Within DFT (r2SCAN), NbTaSi2C4 [P3m1] (-0.8% uniaxial strain along [11-20]) is found to have a near-Fermi-level density of states (DOS, window half-width ≈ 0.2 eV) of 0.350 states/eV per atom, an E(ε) − E(0) of 0.886 meV per atom and a uniaxial stress σ (positive in tension) of -2.833 GPa.